Calculated properties

Compound, Space group, Case, Theory, Remark, Result
first transition structure for hydrolytic Si–O bond scission aided by NH3 in Si(OSiH3)3-OSiH3 (a molecular model of SiO2) in aqueous medium, -, "3 further explicit waters, etchant at 1 mol/L, associative path; at this point: Si-O forms and H transfer", B3LYP-D4/C-PCM, -, length of the Si–O bond to the leaving group 1.629 Å; modulus of the imaginary frequency ωi 111 cm^-1; interatomic distance r(Si-O) for the developing bond 2.223 Å; angle between the incoming and leaving groups at the reaction center 81 degrees
"Al in place of Mo at the MoSi2(110) (tetragonal) / TaN(0001) (WC-type, Ta-terminated) coincidence interface", -, "most stable site, one solute atom per 0.71 nm², matched at 4:9 surface cells, rotated by 0.1°, TaN strained by 2.8% and 2.5%", DFT (r2SCAN), "an idealized interface, with no sites tried inside the TaN", shortest Al-Si distance from the solute 2.42 Å; shortest Al-Ta distance from the solute 2.69 Å; shortest Al-Mo distance from the solute 2.91 Å; Bader charge of solute Al 1.44 e; V_Vor(Al solute) 14.5 Å^3
amorphous InGaZnO_x (In/Ga/Zn molar ratio 10/1/1), -, "Ga atom (bonded to 5 O; 3.02 Å from the defect) at an O vacancy (charge +2; the missing O was bonded to 2 In and 1 Zn; nearest metals Zn at 2.2 Å, In at 2.3 Å, In at 2.9 Å, Ga at 3.0 Å and In at 3.6 Å)", DFT (r2SCAN), "not checked against measurements; a learned potential made the glass; without the cell's charged background, about 0.2 eV higher per unit of positive charge; with the core hole its sign may differ", "ΔEB(Ga 1s, initial state) with respect to the pristine-film Ga average -0.15 eV; Ga 1s binding energy shift in the initial-state approximation, relative to the same atom without the defect -0.05 eV"
aqueous reaction H2O2 + [Si(OH)3(OB(OH)3)]⁻ → Si(OH)3(OOH) + [B(OH)4]⁻, -, "undissociated molecules at 1 mol/L in pure water, no explicit solvent", r2SCAN-D4/SMD//B3LYP-D4, checked against only a few measurements; continuum solvation is poor at so high a charge, G(products) − G(reactants) at 25 °C 33.8 kJ mol⁻¹
second transition state for Zn–Te bond cleavage in Zn(OH)(H2O)2-TeH (ZnTe cluster model) by HCl in aqueous solution, -, "3 further explicit waters, etchant at 1 mol/L, its parts already together, a path on which the metal first binds the new group; at this point: Zn-Te breaks", B3LYP-D4/C-PCM, -, length of the Zn–Te bond to the leaving group 3.620 Å; modulus of the imaginary frequency ωi 51 cm^-1
amorphous InGaZnO4 of low density (5.24 g/cm³), -, "O atom (bonded to 3 In and 1 Zn; 3.43 Å from the defect) at an O vacancy holding two H (charge 0; as two H on metals; the missing O was bonded to 1 In, 1 Ga and 1 Zn; nearest metals Ga at 1.7 Å, Zn at 2.0 Å, In at 2.6 Å, Zn at 3.0 Å and In at 3.6 Å)", DFT (r2SCAN), not checked against measurements; a learned potential made the glass; includes a lasting rearrangement of the glass; with the core hole its sign may differ, "ΔEB(O 1s, initial state) with respect to the pristine-film O average 0.15 eV; O 1s binding energy shift in the initial-state approximation, relative to the same atom without the defect 0.16 eV"
"ZrO2:(Sr,Nb) in the polar Pca2₁ phase, on 3.12% and 6.25% of cation sites respectively", -, "stress-free, one quasi-random Zr29Nb2SrO64 cell", DFT (r2SCAN), not checked against measurements, polycrystalline bulk modulus in the Hill approximation 191 GPa; shear modulus (Voigt–Reuss–Hill average) 101 GPa
GaN (gallium nitride), -, "Mn_Ga–Sn_Ga complex, charge 0, spin 5/2, about C1 symmetry, nucleus: Ga with 4 N at 1.90 to 1.96 Å, 3.17 Å from the atom with the most spin, mean of 2 alike", r2SCAN on HSE06 geometries, -, nuclear quadrupole coupling constant (NQCC) of gallium-69 -10.6 MHz; integrated spin magnetization in the atom's Voronoi volume 0.010 electrons
"hydroxylated β-Ga2O3(010), with 5.8 terminal OH and 5.8 bridging OH per nm²", -, "reaction O-H* + ZnCl2 → O-ZnCl* + HCl (first ligand exchange), 1.37 nm² cell", r2SCAN+rVV10, this method missed its lab check on barriers; a higher saddle may lie on the way; a lower path may exist; the saddle covers only a later part of the step, energy barrier measured from the adsorbed state 1.29 eV
rutile titanium dioxide, -, "Al_Ti–F_O complex, charge -1, spin 1/2, about C1 symmetry, nucleus: O with 3 Ti at 1.88 to 2.03 Å, 2.03 Å from the atom with the most spin, mean of 2 alike", r2SCAN on HSE06 geometries, in a test radical the isotropic part was over 25% off the all-electron value, Fermi contact hyperfine coupling a_iso of ¹⁷O 3.63 MHz; electron–nuclear dipolar coupling constant T for ¹⁷O (A∥ = A_iso + 2T) -1.88 MHz
reaction SiHCl3* → SiHCl2* + Cl* on Si-terminated C54-TiSi2(111) precovered with 10.3 Cl per nm², -, 1.36 nm² cell, optB88-vdW//rev-vdW-DF2, "the same calculation in rev-vdW-DF2 missed its lab check on clean surfaces' barriers; the layer has a lower arrangement that the search missed; the surface itself rearranges; counts from the reactant's rearranged layer; the top may be too high, as its layer is in a higher form than the reactant's; may include a further rebuilding of the surface; the clean surface's value is doubtful", ΔETS relative to the clean surface (gas-phase reference for both) 1.52 eV
CO adsorbed on Al-terminated RuAl(100) precovered with 11.2 CO per nm², -, 1.07 nm² cell, rev-vdW-DF2, -, net Bader charge of the adsorbate 0.00 e; adsorption-induced work function shift Δφ 0.03 eV; highest unscaled harmonic adsorbate frequency ω_max 2127 cm^-1
interstitial H in amorphous In-Ga oxide (In:Ga = 1:5), -, "180-atom sample no. 7, Fermi level at the conduction band minimum, against ½H2", HISS, a learned potential made the glass; not checked against measurements, "formation energy E_f at the most favorable site for charge -1, with the -1 state restricted to the hydride 0.03 eV"
4H-silicon carbide, "P6_3mc, no. 186", "S_C–N_i complex, on the hexagonal site of C, net spin 1 μB at charge 0 and 0 μB at charge -1, in a metastable form at charge 0", HISS, "one charge is never the lowest (negative U); such barriers missed their lab check, and real ones can be far lower", "Eb,n (classical, CC diagram, q = 0 before capture) 0.42 eV; Marcus barrier for conduction-band electron capture by the 0 charge state 0.54 eV; Marcus barrier for hole capture in charge state -1 0.34 eV"
a-SnO2 with interstitial H, -, "Fermi level at the conduction band minimum, against ½H2", DFT (r2SCAN), "a learned potential made the glass; the activation energy is too high, to judge by measurements on In-Ga-Zn oxides", "standard deviation over samples of the lowest formation energy plus long-range migration barrier, charge +1 0.12 eV"
Ru(CO)5* → Ru(CO)4* + CO* on NH-precovered Ru(0001) (7.5 NH/nm²), -, 1.59 nm² cell, harmonic transition-state theory on r2SCAN+rVV10//rev-vdW-DF2, "the same calculation in rev-vdW-DF2 missed its lab check on clean surfaces' barriers; a ligand is bound by another atom than usual; an adsorbed state may be short-lived; it may split as it lands; the layer has a lower arrangement that the search missed; may be too fast, as any rise to the separated fragments isn't counted", log10 of the forward rate constant in s⁻¹ at 200 °C 11.8; log10 of the forward rate constant in s⁻¹ at 300 °C 12.0; log10 of the forward rate constant in s⁻¹ at 400 °C 12.1
a-GaZnO (Ga:Zn = 2:1), -, "Ga atom (bonded to 5 O; 3.95 Å from the defect) at interstitial H (charge +1; as a hydroxyl; nearest metals Zn at 2.4 Å, Ga at 2.4 Å, Ga at 2.5 Å, Zn at 2.6 Å and Ga at 2.7 Å)", DFT (r2SCAN), such values missed their lab check; a learned potential made the glass, ⁷¹Ga C_Q 21.3 MHz; quadrupolar asymmetry 0.68
gas-phase ligand exchange Cu(P(CH3)3)(acac) + AlCl3 → Cu(P(CH3)3)Cl + Al(acac)Cl2, -, acac: acetylacetonate, ωB97M-V//ωB97X-D3(BJ), -, Eckart tunnelling factor κ at 100 °C for the highest TS 1; Eckart tunnelling factor κ at 200 °C for the highest TS 1; Eckart tunnelling factor κ at 300 °C for the highest TS 1; Eckart tunnelling factor κ at 400 °C for the highest TS 1
Si(100)-2×1 with the dangling bond of every dimer atom saturated by one F, -, "etch step F2(g) → F (on a further Si) + F (on the site's neighbour Si and the site's own Si), with the surface's Si-Si (the named bond) parted (the first reaction of F2 near the Si-Si back bond of (*Si)2(*SiF)SiF; biaxially strained by -2%), 1.14 nm² cell", transition-state theory on HSE06-D3(BJ)//r2SCAN+rVV10, r2SCAN+rVV10 missed its lab check on barriers; another bond may react more easily; its electronic state is in doubt, decadic logarithm of the barrier-crossing frequency per vacant site in s⁻¹ from the gas at 1 Torr and 25 °C 2.4; decadic logarithm of the barrier-crossing frequency per vacant site in s⁻¹ from the gas at 1 Torr and 250 °C 2.9; decadic logarithm of the barrier-crossing frequency per vacant site in s⁻¹ from the gas at 1 Torr and 600 °C 3.3
ZrSiO4, I41/amd, Ca on Zr's site, DD-RSH-CAM, a further charge may be stable, "maximum stable charge state, q_max 0.00 e; lowest value of q among the stable charge states -2 e"
reaction Mo((CH3)3CN)2(N(CH3)2)2* → Mo((CH3)3CN)2(N(CH3)2)* + N(CH3)2* on Si-terminated tetragonal MoSi2(112) precovered with 4.8 CH3 per nm², -, 1.65 nm² cell, harmonic transition-state theory on r2SCAN+rVV10//rev-vdW-DF2, "the same calculation in rev-vdW-DF2 missed its lab check on clean surfaces' barriers; the surface itself rearranges; the layer rearranges into a higher form than its reference, and a lower one may exist; may be too fast, as any rise to the separated fragments isn't counted", "log10 of the forward rate constant in s⁻¹ at 200 °C -8.9; log10 of the forward rate constant in s⁻¹ at 300 °C -6.0; log10 of the forward rate constant in s⁻¹ at 400 °C -4.0; log10 of the probability of reaction per impinging gas molecule at 300 °C, provided the layer does not block it -19.5"
"α-cristobalite SiO2(101) with mixed OSiMe3/OH termination (2.4 and 2.4 nm⁻², respectively)", -, "etch step (*O)Si(CH3)3 + HF(g) + MeOH(g) → (*O)SiF(CH3)2 + CH3OH(g) + CH4(g) (HF replacing CH3, with MeOH as the proton's relay), 1.63 nm² cell", rev-vdW-DF2//r2SCAN+rVV10, r2SCAN+rVV10 missed its lab check on barriers, energy barrier from the adsorbed state 2.19 eV; TS energy relative to separated reactants 0.92 eV; ETS − E_products(ads) 3.52 eV
amorphous InGaZnO_x (In/Ga/Zn molar ratio 2/3/1), -, "O atom (bonded to 2 Ga and 1 Zn; 3.04 Å from the defect) at an O vacancy with one H 2.6 Å away (charge -1; as H on metal; the missing O was bonded to 3 In; the metals nearest to the vacant site are In at 1.5 Å, In at 2.0 Å, In at 2.3 Å, Ga at 3.1 Å and Zn at 3.2 Å)", LAK on r2SCAN geometries, "such values missed their lab check; a learned potential made the glass; metals trap two of the electrons, and in HSE06 such forms are almost never as stable as charge +1", oxygen-17 quadrupolar coupling C_Q 5.57 MHz
wurtzite beryllium oxide, "P6_3mc, no. 186", "Ga_Be defect, charge -1, no free-carrier scattering, 1e20 defects/cm³", PBEsol (partly with r2SCAN force constants) + T-matrix and Boltzmann transport, the same calculation in r2SCAN missed its lab check on dopants that give free carriers; the defect's scattering is probably a little low, in-plane (⊥ c) lattice thermal conductivity at 300 K 112 W/(m·K); lattice thermal conductivity along the c axis at 300 K 123 W/(m·K)